[r2SCAN-D4/SMD//B3LYP-D4] aqueous cleavage of the Si-P bond of SiH2(OH)-PH2 (a cluster model of phosphorus-doped silicon) by F⁻, 3 further explicit waters, etchant at 1 mol/L, associative path (remark: this method missed its lab check): Gibbs energy of the reactant complex relative to the separated reactants (25 °C) = 15.4 kJ/mol, Gibbs energy of the first transition state relative to the separated reactants (Si-F forms, 25 °C) = 37.7 kJ/mol, Gibbs energy of the first intermediate relative to the separated reactants (adduct, 25 °C) = 28.8 kJ/mol, Gibbs energy of the second transition state relative to the separated reactants (Si-P breaks, 25 °C) = 39.1 kJ/mol, Gibbs energy of the second intermediate relative to the separated reactants (with the bond broken and a new group on the center, 25 °C) = 23.3 kJ/mol, Gibbs energy of the third transition state relative to the separated reactants (H transfer, 25 °C) = 18.2 kJ/mol
[r2SCAN + Boltzmann transport] bcc W(110) with one adsorbed N atom per cell, 114 Å² surface cell (remark: this method missed its lab check): diffuseness 1 - p of electron scattering (share of drift momentum lost, 0 if specular) = 0.352, added resistivity times thickness per surface of a thick film (averaged over current directions) = 5.11 μΩ cm nm, added resistivity times thickness per surface of a thick film (current along [001]) = 6.41 μΩ cm nm, added resistivity times thickness per surface of a thick film (current along [1-10]) = 3.82 μΩ cm nm, diffuse-scattering cross-section per defect = 35.3 Å², rise in resistivity times thickness over the clean surface's, scaled to one defect per nm² = 5.14 μΩ cm nm
[harmonic transition-state theory on rev-vdW-DF2] elementary step Co(CH₂CHCH₂)(CO)₃* + * → Co(CH₂CHCH₂)(CO)₂* + CO* on Si-terminated CoSi₂(111) (remark: this method missed its lab check on barriers; an adsorbed state has a lower form, perhaps behind a barrier): log10 of the forward rate constant in s⁻¹ (200 °C) = 8.4, log10 of the forward rate constant in s⁻¹ (300 °C) = 8.9, log10 of the forward rate constant in s⁻¹ (400 °C) = 9.2
[DD-RSH-CAM] ferroelectric orthorhombic HfO₂, Sc atom occupying a Hf lattice site (ScHf) (remark: less sure for a partly filled d or f shell; this method missed its lab check): transition level above valence band (+1/-1) = 1.71 eV, transition level below conduction band (+1/-1) = 5.39 eV
[ωB97M-V without VV10//ωB97X-D3(BJ)] gaseous SbO(OH), name: hydroxooxoantimony (remark: not checked against measurements): mean static electronic polarizability = 6.63 Å³
[r²SCAN] α-quartz SiO₂ (space group P3₂21), S-P pair (SO–PSi), charge +1, C1 symmetry: mean distance from P to 3 O neighbours (for the defect's P) = 1.540 Å, net spin moment = 0 μB
[RPBE on rescaled r2SCAN geometries] Pd (space group Fm-3m), interstitial S, under 1 bar each of H2S and H2, if no compound forms (remark: not checked against measurements; run without spin, though r2SCAN would give the crystal moments): log10 of the solubility in S atoms per host atom (100 °C) = -10.5, log10 of the solubility in S atoms per host atom (400 °C) = -7.1, log10 of the solubility in S atoms per host atom (800 °C) = -5.4
[rev-vdW-DF2] *CH₃CH(CH₃)CH₃ → *CH₃CH(CH₂)CH₃ + *H on Al₃Ta(110) (Al-terminated) (remark: this method missed its lab check): activation barrier from the adsorbed reactant = 1.66 eV, energy of the transition state relative to the gas-phase reactant = 1.31 eV
[r²SCAN] oxygen vacancy in amorphous In–Ga–O (In:Ga = 3:1) (remark: a learned potential made the glass; not checked against measurements): standard deviation over samples of the long-range migration barrier from the deepest site (charge +2) = 0.14 eV
[LC-ωPBE-D3(BJ)/SMD//B3LYP-D4] the aqueous reaction NH3 + Si(OH)2(SiH3)2 → Si(OH)2(NH2)(SiH3) + SiH4, undissociated molecules at 1 mol/L in pure water, no explicit solvent (remark: checked against only a few measurements): Gibbs energy of reaction at 25 °C = -70.8 kJ/mol
[GGA-PBEsol] antipolar Pbca phase of Hf₀.₂₅Zr₀.₇₅O₂ with uncompensated oxygen vacancies at 1.56% of the oxygen sites, stress-free, one quasi-random Zr24Hf8O63 cell (remark: not checked against measurements): energy relative to the polar Pca21 phase = -13.8 meV per formula unit
[RPBE//rev-vdW-DF2] CCHCH₂CCCHCHC on the (211) surface of rhodium (remark: the same calculation in rev-vdW-DF2 missed its lab check): formation energy (against CH4(g) and H2(g)) = 10.42 eV
[RPBE//r2SCAN+rVV10] hydroxylated (0001) surface of α-Al₂O₃ with a bridging OH density of 15.3 nm⁻², etch step *Al + *OH + HBr(g) → *Al-Br + H2O(g) (HBr turning OH into H2O), 1.37 nm² cell (remark: not checked against measurements): reaction energy (from the separated reactants to the separated products) = 0.25 eV, reaction energy (from the separated reactants to the separated products, at the best site found) = 0.26 eV
[RPBE ΔSCF on r2SCAN+rVV10 geometries] gaseous trichloro(methyl)silane (SiMeCl3), C atom (bonded to 3 H and Si), isolated molecule: core-level C 1s binding energy (from the vacuum level, calibrated to one measured line) = 290.83 eV, core-level C 1s binding-energy shift (relative to C bonded to 4 H in gaseous CH4) = -0.01 eV
[optB88-vdW//rev-vdW-DF2] adsorbed MoF₆ on Mo(110) with preadsorbed B at 23.2 atoms/nm², 1.12 nm² cell (remark: the same calculation in rev-vdW-DF2 missed its lab check on clean surfaces): adsorption energy (negative if bound) = -0.53 eV
[r²SCAN] amorphous In-Ga-Zn oxide (In:Ga:Zn = 1:1:2), Zn atom (bonded to 3 O and 1 H; to 4 O without the defect; 1.98 Å from the defect) at an O vacancy holding two H (charge +2; as one H on metal and a hydroxyl; the missing O was bonded to 1 In and 3 Zn; nearest metals Zn at 2.0 Å, Zn at 2.0 Å, In at 2.1 Å, Zn at 2.4 Å and Zn at 3.6 Å) (remark: such values missed their lab check; a learned potential made the glass): quadrupole coupling C_Q of ⁶⁷Zn = 38.5 MHz, field-gradient asymmetry η = 0.53